hafnon (hafnium silicate), complex formed by phosphorus on the silicon site and phosphorus on the silicon site, charge -1, spin 1/2, about C1 symmetry, nucleus: P with 4 O at 1.68 to 1.74 Å and 1 P at 2.23 Å, part of the defect and with the most spin
functional: r²SCAN on HSE06 geometries
remark: this charge is never the stable one; the isotropic part lacks core polarization
isotropic component of the phosphorus-31 hyperfine tensor: 2714 MHz
³¹P anisotropic hyperfine coupling constant b (A∥ = a + 2b): 126 MHz

subsurface interstitial S under the Si-terminated MnP-type RhSi(011) surface, axes b < a < c, 1.3 S atoms/nm², most stable site 2.15 to 4.3 Å deep
functional: r²SCAN+rVV10 on rescaled rev-vdW-DF2 geometries
remark: the same calculation in rev-vdW-DF2 missed its lab check on pure metals; a whole plane shifted sideways, so it may depend on the slab's size
energy change on absorbing S from H$_{2}$S(g) and releasing H$_{2}$(g) (negative if energetically favourable): 2.99 eV
relative energy (on-surface sulfur taken as zero): 4.03 eV

zinc-blende gallium arsenide, zinc interstitial, charge state +1, 1 unpaired electron, free-carrier scattering neglected, defect concentration 1 × 10²⁰ cm⁻³
functional: HSE06 (partly with r²SCAN force constants) + T-matrix and Boltzmann transport
remark: the same calculation in r2SCAN missed its lab check on dopants that give free carriers; the defect's scattering is probably a little low; leaves out scattering by the defect's spin or reorientation; from a small supercell, whose images affect the defect strongly
phononic thermal conductivity k$_{ph}$ at 200 K: 38.1 W/mK
phononic thermal conductivity k$_{ph}$ at 400 K: 21.5 W/mK
phononic thermal conductivity k$_{ph}$ at 600 K: 15.1 W/mK

Zn$_{4}$SeS$_{3}$ (P$\bar{4}$3m), nitrogen on the selenium site, alloy with an ordered atomic arrangement
functional: DD-RSH-CAM
remark: not converged with the cell's size; a lower state may be missing; a charge may not be stable; this method missed its lab check
(+1/0) charge transition level above the VBM: 0.39 eV
(+1/0) charge transition level below the CBM: 3.32 eV
(0/-1) charge transition level above the VBM: 0.51 eV
(0/-1) charge transition level below the CBM: 3.20 eV

shorted metal-ferroelectric-metal structure of Pca2_1 HfO$_{2}$(001) with Ti-terminated TiB$_{2}$(0001) as top and bottom electrodes, sharp-interface monodomain model, 8 cation planes, TiB$_{2}$ (AlB$_{2}$ prototype) strained to the film's in-plane cell, cubic fluorite reference for P
functional: r²SCAN+rVV10
remark: the same calculation in HSE06 missed its lab check
Φ$_{n}$ (P pointing away from the interface): 1.09 eV
electron Schottky barrier height with polarization pointing toward the interface: 0.65 eV
p-type SBH (polarization away from the interface): 3.85 eV
hole injection barrier at the electrode to which the polarization points: 4.28 eV

α-cristobalite SiO$_{2}$(101) surface with 4.9 single silanol groups per nm², band of the Si-O stretch of OH bonded to Si (mixed with the bend of OH bonded to Si; motion of the slab's own bonds; 6 modes per cell) at the reacting site before the step O-SiMe3* + Si2Cl6 → O-Si(SiCl3)Cl2* + SiMe3Cl (earlier: SiMe3(NMe2) binds at O-H and loses NMe2 as HNMe2; SiCl3 = trichlorosilyl), 1.6 nm² supercell
functional: rev-vdW-DF2
remark: not checked against measurements
IR intensity per cell with the field normal to the surface: 420 km/mol

[Ru(C$_{6}$H$_{18}$N$_{4}$)(H$_{2}$O)$_{2}$]3+ cation in aqueous media, octahedral, doublet, ligand bound by 4 amine N; ligand, in any protonation state: triethylenetetramine
functional: B3LYP-D4/C-PCM with no outer waters
O–H distance for the bond involving the most positive hydrogen atom: 0.972 Å
zero-point vibrational energy (ZPVE): 847.4 kJ/mol
coordination number of Ru: 6

anatase (titanium dioxide), nitrogen on the oxygen site, total magnetic moment 1 μB for q = +6 and 0 μB for q = +5, metastable configuration at q = +6
functional: DD-r²SCAN
remark: it has rearranged away from the named sites; one charge is never the lowest (negative U); an unsure charge correction
offset ΔQ of the potential energy curve minima for charge states +6 and +5: 2.28 amu^½ Å
largest atomic displacement between the +6 and +5 charge states: 0.18 Å

O solute diffusion along the fcc-Au Σ7 (321)/[$\bar{1}$11] symmetric tilt GB
functional: RPBE
remark: the same calculation in r2SCAN missed its lab check
energy penalty for substitutional occupancy by O relative to its most stable state there: 0.10 eV
energy of O in the interstitial position above its ground-state configuration there: 0.00 eV

amorphous oxide with a metal composition of In:Ga:Zn = 5:1:3, O atom (bonded to 2 In and 2 Zn; 2.46 Å from the defect) at an O vacancy (charge +2; the missing O was bonded to 1 In and 3 Zn; nearest metals Zn at 2.2 Å, In at 2.2 Å, Zn at 2.3 Å, Zn at 2.3 Å and In at 2.8 Å)
functional: DFT-r2SCAN
remark: such values missed their lab check; a learned potential made the glass
¹⁷O quadrupole coupling constant (C_Q): 1.84 MHz
quadrupole asymmetry parameter η: 0.29

hydroxylated rutile SnO$_{2}$(110) with 4.7 terminal OH and 4.7 μ-OH per nm², reaction O-H* + Sn(tBu)(NMe2)3 → O-Sn(tBu)(NMe2)2* + HNMe2 (first ligand exchange), surface cell area 1.29 nm²
functional: RPBE//r²SCAN+rVV10
remark: r2SCAN+rVV10 missed its lab check on barriers; no saddle was found; sensitive to the slab's thickness; the barrier from the intact adsorbed state is unknown
maximum uphill energy along the full pathway through desorption, from any state to any later one: 0.40 eV

O_i near the Al$_{2}$O$_{3}$/GaN(0001) interface, 0.0 Å into the GaN from interface 2, the N face, (000-1), of GaN against Al2O3, bonded to 3 Ga at charge +2, bonded to 3 Al at charge -2, Fermi level at the VBM of GaN, against O2 molecules
functional: DFT-HSE06
remark: one site in one model; not checked against measurements
defect formation energy in charge state 0: 0.75 eV

pristine (0001) facet of Ti, ordered monolayer of the carboxylic acid C9H18O2 (R-COOH → RCOO* + ½ H2, R = octyl), 4.49 molecules per square nanometre, with 1 in the computational cell
functional: optB88-vdW on rev-vdW-DF2 geometries
remark: this kind of calculation missed its lab check; r2SCAN+rVV10's magnetism here may be an artefact; such changes were mostly too negative; noisy by about 0.05 eV; a carboxylate has bent over, and binds through its carbon too; without spin, though the layer may be magnetic
coating-induced work function change: -1.38 eV

a-Ga$_{2}$O$_{3}$, O atom (neighbours Ga at 1.87 Å (which has 4 O), Ga at 1.88 Å (4 O), Ga at 1.91 Å (4 O); 2.2 Å from the defect) at an O vacancy holding one H (charge +1; as H on metal; the missing O was bonded to 3 Ga; nearest metals Ga at 2.0 Å, Ga at 2.0 Å, Ga at 2.2 Å, Ga at 3.1 Å and Ga at 3.3 Å)
functional: LAK ΔSCF on r²SCAN geometries
remark: not checked against measurements; a learned potential made the glass; without the cell's charged background, about 0.2 eV higher per unit of positive charge
O 1s core-level binding energy shift relative to the O average in the defect-free film: 0.87 eV

amorphous ternary oxide containing indium and gallium in a mole ratio of 3 to 1, O atom (bonded to 4 In; 3.46 Å from the defect) at interstitial H (charge +1; as a hydroxyl; nearest metals Ga at 2.2 Å, In at 2.6 Å, In at 3.0 Å, Ga at 3.1 Å and In at 3.2 Å)
functional: DFT-r2SCAN
remark: such values missed their lab check; a learned potential made the glass
¹⁷O quadrupole coupling constant (C_Q): 1.80 MHz
quadrupole asymmetry parameter η: 0.89

interstitial H near the interface of ZrO$_{2}$/SiO$_{2}$ on Si(001), 0.4 Å into the amorphous ZrO2 from interface 2, the first interface of SiO2 with ZrO2, bonded to 1 O at charge +1, bonded to 2 Zr at charge -1, Fermi level at the VBM of Si, against H2 molecules
functional: HISS
remark: one site in one model; its depth differs with its charge; not checked against measurements
defect formation energy in charge state -1: 0.94 eV

Pt_Ti in TiSi$_{2}$(131) (C54 phase, Si/Ti termination, site depth 0.6 Å), cell edges a₀ < b₀ < c₀
functional: BEEF-vdW on rescaled rev-vdW-DF2 geometries
remark: the same calculation in rev-vdW-DF2 missed its lab check on pure metals
E$_{f}$(Pt_Ti) with respect to solid Pt and Ti: 0.13 eV
E$_{segr}$ from a like site at 4.6 Å depth to this site (negative if exothermic): -0.80 eV

chlorinated α-Al2O3(0001), with 5.1 terminal Cl and 5.1 bridging OH per nm², reaction O-H* + ZnEt2 → O-ZnEt* + C2H6 (first ligand exchange), 1.37 nm² cell
functional: rev-vdW-DF2//r²SCAN+rVV10
remark: r2SCAN+rVV10 missed its lab check on barriers; a lower path may exist
forward reaction barrier from the adsorbed state: 0.73 eV
transition-state energy relative to the separated reactants: 0.48 eV
reverse activation barrier with an intermediate as starting state: 2.40 eV
maximum uphill energy along the full pathway through desorption, from any state to any later one: 0.73 eV

(100) surface of Si$_{0.5}$Ge$_{0.5}$ in the 2×1 reconstruction with one H at each end of every dimer, etch step Cl2(g) → Cl (on a further Ge) + Cl (on a further Si), with the surface's Si-Ge parted (the first reaction of Cl2 near the Ge-Si back bond of (*Ge)(*Si)(*SiH)GeH), at a site with one Ge that starts bonded to H at 1.54, Si at 2.40, Si at 2.46 and Ge at 2.44 Å, 1.22 nm² cell
functional: r²SCAN+rVV10
remark: its k-points omit Γ, so the gap may be too wide; one random arrangement of the alloy
calculated electronic band gap of the thin slab prior to the step, with surface states included: 1.68 eV
calculated thin-slab band gap including surface states at the transition state: 0.88 eV
calculated band gap of the thin slab with adsorbed products, including surface states: 1.70 eV

diamond cubic silicon (Fd$\bar{3}$m), complex formed by a substitutional carbon impurity and a substitutional bismuth impurity, most stable geometry for each charge state
functional: DD-r²SCAN
V$_{rel}$ (q = +1, E$_{F}$ = VBM): -7.3 Å3
relaxation volume (charge state +1, electron reservoir at the CBM): -10.0 Å3
formation energy shift per percent of tensile biaxial (001) strain, q = +1, at E$_{F}$ = E$_{V}$: 57 meV/%
minimum ∂E$_{form}$/∂ε over orientations, uniaxial tension along [110] with lateral relaxation, charge state +1, Fermi level at E$_{v}$: 17 meV/%
formation energy change per unit tensile strain under [110] uniaxial stress, highest value over orientations, q = +1, E$_{F}$ at the valence band maximum: 36 meV/%

CH$_{3}$CH$_{2}$I* → C$_{2}$H$_{5}$* + I* on Ru(0001) precovered with 5.9 CH$_{3}$/nm², 1.02 nm² surface supercell
functional: harmonic transition-state theory on optB88-vdW//rev-vdW-DF2
remark: the same calculation in rev-vdW-DF2 missed its lab check on clean surfaces' barriers
log10 of the forward rate constant in s⁻¹ at 200 °C: 13.0
log10 of the forward rate constant in s⁻¹ at 300 °C: 13.1
log10 of the forward rate constant in s⁻¹ at 400 °C: 13.1
log10 of the reverse rate coefficient in s⁻¹ per surface site at 300 °C, for unit coverages of the reacting species: -0.7

niobium cluster (n = 6) on a bare MgO(100) substrate, adsorption only, no surface reaction
functional: DFT-PBEsol
remark: the same calculation in r2SCAN+rVV10 missed its lab check; the program warned about an electronic state
heaped or upright minus flat-lying energy difference: -1.28 eV

polar o-Hf$_{0.25}$Zr$_{0.75}$O$_{2}$ with 6.25% of the cations replaced by Ti, stress-free boundary conditions, one quasirandom Zr$_{23}$Hf$_{7}$Ti$_{2}$O$_{64}$ simulation cell, whole-cell polarization switching that swaps polar and spacer layers
functional: DFT-r2SCAN
remark: not checked against measurements
total energy change on polarization reversal with the dopant configuration frozen: 0.5 meV per formula unit
spontaneous polarization P$_{s}$ (half the switched charge along c): 49.4 μC cm⁻²

a shorted capacitor of wurtzite AlN (0001) between Ru(0001) electrodes, 8 cation planes thick, hcp Ru strained to fit the film, abrupt single-domain model, with 1 N added for each outermost cation at its top interface, at the bottom electrode
functional: LDA on r²SCAN+rVV10 geometries
remark: the same calculation in r2SCAN+rVV10 missed its lab check; includes any change in the interface's bonding
electron barrier with polarization pointing away from the electrode minus that with it pointing toward the electrode: -0.09 eV